| formula | symmetry | case | functional | remark | result |
|---|---|---|---|---|---|
| P2O | Pnma | - | r2SCAN+D3(BJ) | doubtful | average volume per atom 14.8 Å3/atom |
| Mg3CdO4 | R-3m | - | PBEsol+D3(BJ)+U | - | average volume per atom 10.0 Å3/atom |
| GaBNAs | P-6m2 | ε_biax = -3% in the (0001) plane, all other strains zero | HSE06+D3 | - | calculated bandgap 0.47 eV |
| Nb₆CN₂ | P-31m | - | PBEsol | - | bulk resistivity at room temperature 24.4 μΩ cm |
| ordered Sn₁.₅Si₁.₅N₄ | R-3m | - | HISS+SOC | - | average electron effective mass 0.29 m0 |
| Ti₂HfS₆ | P-31m | - | B1WC | - | calculated direct band gap 1.632 eV |
| RhKTe₂ | P-3m1 | - | PET-OMat-S (machine-learned potential) | without LO-TO splitting | highest optical phonon frequency at Γ 190 cm^-1 |
| MgSiAsP | I2₁2₁2₁ | - | r2SCAN | - | formation enthalpy -0.47 eV/atom |
| ordered Hg₀.₂Zn₀.₈Te | R3m | - | r2SCAN | - | calculated bandgap 0.87 eV |
| Bi₂AgPt | P-3m1 | - | r2SCAN | - | cell parameter a 4.455 angstrom; c 5.716 angstrom; density ρ 12.18 g/cm³; mean nearest-neighbour distance 2.851 angstrom; average distance d_avg from Pt to the 8 nearest atoms 2.851 angstrom |
| Ta2PtTi3 | R-3m | - | r2SCAN | - | near-Fermi-level density of states (DOS, window half-width ≈ 0.2 eV) 0.544 states/eV per atom |
| ZnInZr₆ | Pm-3 | - | SevenNet-l3i5 (machine-learned potential) | - | polycrystalline longitudinal sound velocity 4.054 km/s; aggregate shear-wave velocity VS 1.857 km/s; elastic Debye temperature θD 222.8 K |
| γ2′-CdAu | - | - | BEEF-vdW | doubtful: it relaxed to a cell whose proportions differ from the given one's by over 8% | calculated bandgap 0.00 eV |
| Li2GeSe3 | Imm2 | - | LDA | - | formation enthalpy -0.75 eV/atom |
| 1T-TiTe₂ | - | uniaxial [1-100] strain of +1.5%, laterally clamped | SCAN+rVV10 | - | near-Fermi-level density of states (DOS, window half-width ≈ 0.2 eV) 0.436 states/eV per atom; average vF 3.915 10⁵ m/s; strain energy Es 1.015 meV atom⁻¹; σ (uniaxial, tension positive) 1.203 GPa |
| ScSbMn2O6 | R3 | - | PBEsol | not the ground state | average volume per atom 11.5 Å3/atom |